According to r2SCAN molecular dynamics, the recoil ejection of Si(NH2) from the surface of Si(100)-(2×1), with one NH2 and one H on each dimer, and every NH2 on the same side of the row (kick along the outward normal to the group Si(NH2) as a whole, which has 3 Si-Si bonds to the surface and whose Si lies 2.25 Å below the highest atom, 1.18 nm² cell at 0 K, one trajectory after a recoil of 8.5 eV) has a magnetic moment summed over the atomic spheres of the Si(NH2) at 8.71 fs of 0.00 Bohr magnetons, a magnetic moment summed over the atomic spheres of the Si(NH2) at 17.71 fs of 0.00 Bohr magnetons, a magnetic moment summed over the atomic spheres of the Si(NH2) at 29.71 fs of 0.18 Bohr magnetons, a magnetic moment summed over the atomic spheres of the Si(NH2) at 44.71 fs of 0.00 Bohr magnetons, a magnetic moment summed over the atomic spheres of the Si(NH2) at 62.31 fs of 0.00 Bohr magnetons and a magnetic moment summed over the atomic spheres of the Si(NH2) at 82.21 fs of 0.00 Bohr magnetons. At the r2SCAN meta-GGA level, Si on W's site in amorphous W36Si14N50 (mean over sites) (remark: not checked against measurements; a learned potential made the glass; some hops end in hardly any well; the glass settled further at some sites; sites were chosen for an easy hop of the host's atom) shows an Em into a neighbouring V_W of 1.02 eV. At the HSE06 hybrid DFT level, Si interstitial migration in wurtzite AlN (path: the lowest for long-range travel within one plane, charge 0) (remark: not checked against measurements) shows a migration barrier of 0.62 eV. At the rev-vdW-DF2//r2SCAN+rVV10 level, SiMe4 adsorbed on amorphous SiO2 with 4.1 Si-CH3 per nm² (coverage 0.69 per nm², intact) (remark: not checked against measurements; one small patch, and a learned potential made the glass) shows an electronic adsorption energy ΔE_ads, exothermic negative of -0.35 eV. At the r2SCAN ΔSCF on r2SCAN+rVV10 geometries level, a Si atom (in Cl4Si2; bonded to 2 Cl and Si, and to O of the surface; one of 2 alike) of reacted Si2Cl6 (split into Cl4Si2 (on O) and 2 × Cl (on Mo)) on Mo(110)-(2×1)-O (θ = 1/2, 3-fold hollow sites) (coverage 0.89 per nm²) (remark: its lab check passed, but had no case like this; other products may be lower) shows a Si 2p3/2 binding energy (referenced to the Fermi level, calibrated to one measured line) of 102.58 eV. At the B3LYP-D4/C-PCM with no outer waters level, the neutral complex [MoOF3(HF)(H2O)] in water (distorted octahedral, doublet) shows a shortest Mo–F bond distance of 1.915 Å, a longest Mo–F bond length of 1.924 Å, a bond length from Mo to HF of 2.648 Å, a Mo–O(oxido) bond length of 1.659 Å and a d(Mo–OH2) of 2.106 Å. According to r2SCAN+rVV10, C2H6 on bare beta-Ga2O3(010) (coverage 0.73 per nm², intact) (remark: the surface is metastable, as it has a lower form) has an electronic adsorption energy ΔE_ads, exothermic negative of -0.63 eV. According to optB88-vdW//rev-vdW-DF2, surface-bound CN on the mixed Ni/Si-terminated (111) plane of NiSi (1.16 nm² cell) (remark: not checked against measurements; the surface itself rearranges) has an integral formation energy per adsorbate at 8.6 nm⁻² coverage, vs. CH4(g), NH3(g) and H2(g) of 2.54 eV and an integral formation energy per adsorbate at 10.4 nm⁻² coverage, vs. CH4(g), NH3(g) and H2(g) of 2.77 eV. According to rev-vdW-DF2, adsorbed ZnCl2 on Cu(111) (remark: this method missed its lab check; some starts fell apart, so it may be short-lived) has an adsorbate binding energy (negative = attractive) of -1.26 eV and a formation energy with Zn(s), HCl(g) and H2(g) as reference states of -2.06 eV. According to r2SCAN+rVV10, a 180° domain wall on the (010) plane of Pca2_1 ZrO2 (with the tetragonal pattern reversed and the polar layers in register, which is locally Pbca, strained across the polar axis by -1.5% along a and 0% along b) (remark: not checked against measurements) has a domain wall energy density of -33.7 mJ/m², a wall-migration barrier for the entire wall advancing one step, each O staying in its own cation tetrahedron of 422.5 mJ/m², a field needed for barrier-free propagation of the wall as a whole at T = 0 K (oxygen stays in the same cation tetrahedron) of 27 MV/cm, a difference in polarization between the two sides of the wall, O staying in its cation tetrahedron of 112.0 μC/cm2 and an expansion normal to the domain wall of -3 pm. At the r2SCAN+rVV10 on r2SCAN geometries level, a single Li atom inserted into an organosilicate glass network (SiCOH) with a 2:3 ratio of methyl groups to Si atoms (charge +1, Fermi level at mid-gap, mean over cells' lowest sites) (remark: not checked against measurements; the glass is a bond-switching model) shows a dissolution energy relative to bulk Li of -1.62 eV and a solution energy relative to a free Li atom of -3.24 eV. According to r2SCAN-D4//ωB97X-D3(BJ), gaseous SiMe(OH) (name: hydroxo(methyl)silicon) (remark: not checked against measurements) has a vertical ionization energy of 8.29 eV and an adiabatic ionization energy (AIE) of 7.91 eV.